Computed values

When tetragonal MgAl2Te4 [I-4] is calculated with diffusion Monte Carlo on cohesion (with LDA's fixed nodes, against r2SCAN), the DMC correction to the cohesive energy is 0.12 eV atom⁻¹. We ran diffusion Monte Carlo on cohesion (with LDA's fixed nodes, against r2SCAN+rVV10) on orthorhombic SrH2Cl4 [Fdd2] and found that its DMC correction to the cohesive energy is -0.05 eV atom⁻¹.